With DFT-r2SCAN, we obtain for an O atom (bonded to 1 In, 1 Ga and 1 Zn; 3.90 Å from the defect) at an O vacancy holding one H (charge +1; as H on metal; the missing O was bonded to 2 In and 2 Zn; nearest metals Zn at 1.7 Å, In at 2.3 Å, Zn at 2.4 Å, In at 2.8 Å and Zn at 4.3 Å) in low-density amorphous InGaZnO₄ (5.24 g/cm³) (remark: such values missed their lab check; a learned potential made the glass; includes a lasting rearrangement of the glass; the sign means little, as η is near 1) a quadrupole coupling C_Q of ¹⁷O of 5.26 MHz and a field-gradient asymmetry η of 0.90. With r2SCAN+rVV10//rev-vdW-DF2, we obtain for the reaction MoO(EtCp)* → Mo(EtCp)* + O* on Mo(110) (remark: the same calculation in rev-vdW-DF2 missed its lab check) an activation barrier from the adsorbed reactant of 0.84 eV. Calculations on the band of the antisymmetric Si-H stretch of SiH2 bonded to Cl and Ge (one mode per cell) at the reacting site after the step SiH2Cl2(g) → SiH2Cl* + Cl* (at two bonded surface atoms (bare Ge and bare Ge)) on otherwise H-terminated Si(110) (1.3 nm² surface cell) with DFT-PBEsol (remark: the product may have lower forms) yield a harmonic wavenumber of 2166 cm-1. With HISS, we obtain for a Ptᵢ center in β-Si₃N₄ (total magnetic moment 0 μB for q = +2 and 1 μB for q = +1) (remark: the spin is unsure; a lower electronic state was found; such values missed their lab check) a relaxation energy (charge +2, from the geometry of charge +1) of 1.11 eV, a Huang Rhys factor (charge +2, from the geometry of charge +1) of 18, an effective phonon energy (charge +2, along the +2/+1 configuration coordinate) of 56 meV, a relaxation energy (charge +1, from the geometry of charge +2) of 1.17 eV, a Huang Rhys factor (charge +1, from the geometry of charge +2) of 21 and an effective phonon energy (charge +1, along the +2/+1 configuration coordinate) of 50 meV. With r2SCAN+rVV10, we obtain for the reaction OH* → O* + H* (ligand's decomposition on a metal; following H2O → OH* + H) on bare Rh(111) (0.99 nm² cell) (remark: r2SCAN+rVV10's magnetism here may be an artefact) a O-H distance at the transition state (a bond that the reaction breaks) of 1.34 Å and a lower bound on the transition state's imaginary frequency of 1442 cm-1. Calculations on the reaction CH₂C(CH)O* + O* → CH₂C(C)O* + OH* on the Ru(10-11) surface with r2SCAN+rVV10//rev-vdW-DF2 (remark: the same calculation in rev-vdW-DF2 missed its lab check) yield an activation barrier from the separately adsorbed reactants of 1.44 eV. Calculations on the gas-phase electron-impact dissociative ionization TaO₂I + e⁻ → O⁺ + TaOI + 2e⁻ with r2SCAN-D4//ωB97X-D3(BJ) (remark: not checked against measurements; a ground state's spin is unsure) yield a thermochemical threshold energy at 0 K of 20.77 eV. With B3LYP-D4/C-PCM with 12 explicit outer waters, we obtain for the aqueous [SbF₅(OH)]⁻ ion (six-coordinate octahedral, total spin 0) a mean bond length from Sb to F of 1.950 Å, a mean bond length from Sb to hydroxide of 1.935 Å, a number of hydrogen bonds donated to the outer waters of 1 and a number of hydrogen bonds accepted from the outer waters of 4. Calculations on the gas-phase reaction Sn(Me-amd)2 → Sn(Me-amd) + Me-amd (Me-amd: N,N'-dimethylacetamidinato) with ωB97M-V//PBE0-D3(BJ) (remark: not checked against measurements) yield a bond dissociation enthalpy at 298 K of 300.7 kJ/mol, a Gibbs energy of reaction at 298 K and 1 bar of 245 kJ/mol, a Gibbs energy of reaction at 500 K and 1 bar of 203 kJ/mol and a Gibbs energy of reaction at 700 K and 1 bar of 162 kJ/mol. Calculations on H₂S/Pt(111), clean surface (adsorbed as the whole molecule, 0.94 per square nanometre) with rev-vdW-DF2 yield a shortest bond from adsorbate S to surface Pt of 2.31 Å. With DFT-r2SCAN, we obtain for an H on metal at an O vacancy holding two H (charge 0) in amorphous In-Ga-Zn oxide (In:Ga:Zn = 4:1:1) (remark: such values missed their lab check, which had only other elements; a learned potential made the glass; some sites include a lasting rearrangement of the glass) a size of the quadrupole coupling C_Q of ²H (mean over 8 sites) of 0.046 MHz, a size of the quadrupole coupling C_Q of ²H (lowest of 8 sites) of 0.016 MHz, a size of the quadrupole coupling C_Q of ²H (highest of 8 sites) of 0.077 MHz and a scatter (1σ) of the size of the quadrupole coupling C_Q of ²H (over 8 sites) of 0.022 MHz. Calculations on gaseous OsO3F2⁻ (doublet, anion of: difluorotrioxoosmium) with ωB97X-D3(BJ) yield a shortest Os-O distance (center to ligand) of 1.697 Å, a longest Os-O distance (center to ligand) of 1.726 Å, a Os-F distance (center to ligand) of 1.944 Å, a F-Os-F angle of 179 degrees, a smallest F-Os-O angle of 89 degrees and a largest F-Os-O angle of 90 degrees. Calculations on the gas-phase reaction MgBr2 → MgBr + Br with a collision-limit estimate on PBE0-D3(BJ) (remark: not checked against measurements) yield a log10 of an upper bound on the high-pressure rate constant in s⁻¹ (200 °C) of -26.2, a log10 of an upper bound on the high-pressure rate constant in s⁻¹ (300 °C) of -18.8 and a log10 of an upper bound on the high-pressure rate constant in s⁻¹ (400 °C) of -13.5. Calculations on oxygen replacing one silicon atom in the topmost atomic plane of the cobalt/silicon-terminated (110) surface of CoSi₂ (O moves off-site on relaxation) with rev-vdW-DF2 (remark: this method missed its lab check on pure metals; metastable, as the impurity lies lower away from the site) yield a substitution energy (O taken from gaseous H2O minus H2, Si returned to solid Si) of 1.27 eV and a segregation energy (from the like site 3.8 Å deep, negative if this site is favored) of -1.49 eV. With r2SCAN+rVV10, we obtain for one Fe atom on free-standing monolayer 1T-SnS2 with one S vacancy in the upper face (where it lands from below) a Bader charge of Fe of 0.93 e, a Hirshfeld moment of Fe of 3.28 μB, a net spin moment of 4 μB, a shortest Fe-S distance of 2.17 Å and a shortest Fe-Sn distance of 2.72 Å. Calculations on the reaction MoH(NH3)Cp2* → MoH(NH2)Cp2* + H* on Mo/N-terminated β-Mo2N(001) with RPBE//rev-vdW-DF2 (remark: this method puts whole depositions too far uphill) yield a reaction energy (each species adsorbed separately) of -1.01 eV.